We ran MACE-MPA-0 (machine-learned potential) on Al4CuRh2 (R-3m, rhombohedral) and found that its bulk modulus is 145 GPa.
When CaInZn3 (I4mm, tetragonal) is calculated with MACE-MPA-0 (machine-learned potential), the shear modulus (Hill average) is 15.51 GPa, the Young's modulus (Hill average) is 41.64 GPa, the elastic constant C11 is 51.94 GPa, the elastic constant C12 is 35.24 GPa, the elastic constant C13 is 40.11 GPa and the elastic constant C33 is 70.17 GPa.
We ran rev-vdW-DF2 on Sb2STe2 (P2/m) (+2% uniaxial strain along [010]) and found that its energy relative to the unstrained cell is 1.964 meV/atom and its uniaxial stress, positive in tension is 1.037 GPa.
When Ni2Si6Ti (P-3m1, trigonal) (-3% equibiaxial strain in (0001)) is calculated with HSE06, the density of states within about 0.2 eV of the Fermi level is 0.242 states/eV per atom.
We ran r2SCAN on CMn2Si2Ti2 (I4/mmm, tetragonal) (with the lattice vectors of Mn2Zr2CSi2) and found that its computed band gap is 0.0 eV.
We ran HSE06 on As3Sr2Zn2 (C2/m, monoclinic) and found that its computed smallest direct gap is 0.743 eV.
When HfSi4WZr2 (Pmm2, orthorhombic) is calculated with optB88-vdW (remark: doubtful: it includes the strain energy of another functional's geometry), the formation energy is -0.3 eV per atom.
We ran HSE06 on Cl6Fr2KSc (Fm-3m, cubic) and found that its density is 3.653 g/cm³, its mean distance to the nearest neighbour is 2.833 Å, its lattice constant a is 11.05 Å and its mean distance from the Sc site to its 6 nearest neighbours is 2.494 Å.
We ran LDA on BiLuY (P4/nmm, tetragonal) and found that its density of states within about 0.2 eV of the Fermi level is 0.805 states/eV per atom.
We ran optB88-vdW on LaLuO3 (P3m1, trigonal) and found that its hole mass (harmonic mean over directions) is 1.159 m_e.
When C2Mo2Zr (Immm, orthorhombic) is calculated with PBEsol+DMFT, the largest lasting moment of a d shell in the paramagnet is 0.084 μB, the largest instantaneous moment of a d shell is 1.736 μB and the mass enhancement of the quasiparticles is 1.083.
We ran HSE06+BSE on BaSrAl4O8 (P1) and found that its refractive index at 589 nm with excitons is 1.779.
We ran N12 on Ag4Ni3Rh (R3m, rhombohedral) and found that its computed band gap is 0.0 eV.
We ran HSE06 on NaBaSrO6At (F-43m) and found that its formation energy is -1.7 eV per atom.
When L12 Cu3Pd (under uniaxial strain of +2% in the [001] direction, other dimensions fixed) is calculated with LDA (VWN), the density of states within about 0.2 eV of the Fermi level is 0.395 states/eV per atom and the mean Fermi velocity is 6.718 10⁵ m/s.
When Co3Nb2Pt (R-3m, rhombohedral) is calculated with PBEsol+DMFT, the largest lasting moment of a d shell in the paramagnet is 0.343 μB, the largest instantaneous moment of a d shell is 1.761 μB and the mass enhancement of the quasiparticles is 1.427.